r²SCAN predicts that tetragonal Cs₂Sr₂PAs in P4mm ((001) biaxial strain, ε = -0.75%) has a strain-induced change in total energy of 0.588 meV/atom and an average in-plane stress (tensile positive) of -0.267 GPa.

MACE-MPA-0 (machine-learned potential) predicts that BiNi2GaO6 in R3 (-2.4% biaxial strain in the (11-20) plane) has a strain-induced change in total energy of 12.05 meV/atom and an average in-plane stress (tensile positive) of -7.316 GPa.

r²SCAN gives tetragonal Ta₅Ga₃ in I4/mcm (+1.6% (110) biaxial strain, out-of-plane dimension fixed) (remark: doubtful) a strain-induced change in total energy of 11.38 meV/atom.

SevenNet-l3i5 (machine-learned potential) predicts that tetragonal MgLa₃Ce₃Sn in P-4m2 ((110) biaxial strain, ε = +3%) has a strain-induced change in total energy of 8.524 meV/atom and an average in-plane stress (tensile positive) of 1.470 GPa.

SevenNet-0 (machine-learned potential) predicts that CrB2 in R-3m (+2.4% biaxial strain in the (10-10) plane, other dimensions held) has a strain-induced change in total energy of 15.59 meV/atom and an average in-plane stress (tensile positive) of 12.66 GPa.

r²SCAN+D3(BJ)-ATM gives N-niobium pentoxide in C2/m (-3.6% (001) biaxial strain, out-of-plane dimension fixed) a strain-induced change in total energy of 44.43 meV/atom and an average in-plane stress (tensile positive) of -14.07 GPa.

OFR2 predicts that RbYbSe2 in R-3m (-1% biaxial strain in the (0001) plane) (remark: 4f levels left out) has a strain-induced change in total energy of 1.742 meV/atom and an average in-plane stress (tensile positive) of -0.915 GPa.

PET-OMAD-S (machine-learned potential) predicts that orthorhombic Ti₂NbCo₄Ge₄ in Immm (+1.5% (010) biaxial strain, out-of-plane dimension fixed) has a strain-induced change in total energy of 7.627 meV/atom and an average in-plane stress (tensile positive) of 5.878 GPa.

MACE-MPA-0 (machine-learned potential) gives C40 TaSi2 in P6422 (+1% uniaxial strain along [11-20]) a strain-induced change in total energy of 1.818 meV/atom and a uniaxial stress σ (positive in tension) of 4.006 GPa.

MACE-MPA-0+D3(BJ) (machine-learned potential) gives Ga2SiSe in I-42d (+4.5% shear strain between [100] and [001]) a strain-induced change in total energy of 4.056 meV/atom and a σ_shear of 1.268 GPa.

PET-MAD-S 1.6 (machine-learned potential) gives monoclinic Ba₂Sr₄N₃H₃ in C2/m (+1.5% (010) biaxial strain, out-of-plane dimension fixed) a strain-induced change in total energy of 2.333 meV/atom and an average in-plane stress (tensile positive) of 1.171 GPa.

PET-MAD-S 1.6 (machine-learned potential) predicts that Mg3Zn3S4Se2 in P3m1 (+2% uniaxial strain along [1-100]) has a strain-induced change in total energy of 1.876 meV/atom and a uniaxial stress σ (positive in tension) of 1.380 GPa.

BEEF-vdW predicts that trigonal Mg₂Hg₆S₅Se₃ in P3m1 (+2.4% (11-20) biaxial strain, out-of-plane dimension fixed) has a strain-induced change in total energy of 9.049 meV/atom and an average in-plane stress (tensile positive) of 2.095 GPa.

EAM (force field) predicts that Ni2AgCu2Al5 in C2/m (+2.4% biaxial strain in the (010) plane) (remark: doubtful: it relaxed to a cell whose proportions differ from the given one's by over 8%) has a strain-induced change in total energy of 4.574 meV/atom and an average in-plane stress (tensile positive) of 1.813 GPa.

PET-OMat-S (machine-learned potential) gives chalcopyrite copper gallium sulfide (uniaxial strain ∥ [100]: +1.5%) a strain-induced change in total energy of 0.844 meV/atom and a uniaxial stress σ (positive in tension) of 0.940 GPa.

SevenNet-0 (machine-learned potential) predicts that monoclinic Si₅Ge₃Sn₂ in Cm (uniaxial strain ∥ [001]: +0.75%) has a strain-induced change in total energy of 0.230 meV/atom and a uniaxial stress σ (positive in tension) of 0.418 GPa.

DFT-LDA predicts that hexagonal NaSrSb in P6₃/mmc (uniaxial strain ∥ [1-100]: +1%) has a strain-induced change in total energy of 0.169 meV/atom and a uniaxial stress σ (positive in tension) of 0.173 GPa.

r²SCAN predicts that TiNb11 in Cmmm (-3% uniaxial strain along [100], other dimensions held) (remark: doubtful: the k-mesh, or the interpolation on it, may be too coarse) has a strain-induced change in total energy of 11.41 meV/atom and a uniaxial stress σ (positive in tension) of -6.332 GPa.

r²SCAN predicts that orthorhombic VRhCoIr in Pmmm ((001) biaxial strain, ε = +1.6%) (remark: doubtful) has a strain-induced change in total energy of 10.09 meV/atom.

PET-OMat-S+D3(BJ) (machine-learned potential) predicts that In2GaAlN4 in Amm2 (-0.5% uniaxial strain along [100]) has a strain-induced change in total energy of 0.216 meV/atom and a uniaxial stress σ (positive in tension) of -1.056 GPa.

PET-OMat-S (machine-learned potential) gives hexagonal NbCo₂ in P6₃/mmc ((0001) biaxial strain, ε = +0.8%) a strain-induced change in total energy of 1.998 meV/atom and an average in-plane stress (tensile positive) of 3.078 GPa.

PET-OMat-S (machine-learned potential) predicts that Co4Ni in Immm (+1% biaxial strain in the (100) plane) has a strain-induced change in total energy of 2.586 meV/atom and an average in-plane stress (tensile positive) of 3.782 GPa.

DFT-LDA gives tetragonal zinc tin antimonide (ZnSnSb₂) in I-42d (uniaxial strain ∥ [100]: -1.5%) a strain-induced change in total energy of 0.932 meV/atom and a uniaxial stress σ (positive in tension) of -0.664 GPa.

SevenNet-0 (machine-learned potential) gives orthorhombic Fe₆Pt₅Ni in Immm ((100) biaxial strain, ε = +2%) a strain-induced change in total energy of 5.067 meV/atom and an average in-plane stress (tensile positive) of 2.931 GPa.

Stillinger-Weber (force field) predicts that monoclinic Cd₂HgZnTe₄ in Cm ([001], [010] shear strain component = +4.5%) has a strain-induced change in total energy of 3.957 meV/atom and a σ_shear of 0.860 GPa.

GGA-PBEsol gives 4H-germanium in P6₃/mmc ([11-20], [1-100] shear strain component = +1.5%) a strain-induced change in total energy of 0.771 meV/atom and a σ_shear of 0.714 GPa.

PET-MAD-S 1.6+D3(BJ) (machine-learned potential) gives tetragonal RuIn₃ in P4₂/mnm ((110) biaxial strain, ε = -1.5%) a strain-induced change in total energy of 6.147 meV/atom and an average in-plane stress (tensile positive) of -3.126 GPa.

PET-MAD-S 1.6+D3(BJ) (machine-learned potential) gives chalcopyrite silver gallium sulfide in I-42d ((100) biaxial strain, ε = +3.6%) a strain-induced change in total energy of 9.082 meV/atom and an average in-plane stress (tensile positive) of 1.875 GPa.

MACE-MPA-0 (machine-learned potential) predicts that cubic Co₃BSn in Pm-3m ([001], [110] shear strain component = +1.5%) has a strain-induced change in total energy of 0.489 meV/atom and a σ_shear of 0.905 GPa.

GGA-PBEsol gives rhombohedral MgAl₁₀O₁₆ in R3m (uniaxial strain ∥ [1-100]: +1.6%) a strain-induced change in total energy of 2.145 meV/atom and a uniaxial stress σ (positive in tension) of 4.800 GPa.

GGA-PBEsol gives a sheet of SnInBiTe4 (+2% uniaxial strain along a shortest lattice vector) a strain-induced change in total energy of 1.166 meV/atom and a uniaxial stress (tension positive) of 0.973 N/m.

MACE-MPA-0 (machine-learned potential) predicts that Ti6CoPt in I4/mmm (-1% biaxial strain in the (001) plane) has a strain-induced change in total energy of 1.139 meV/atom and an average in-plane stress (tensile positive) of -1.153 GPa.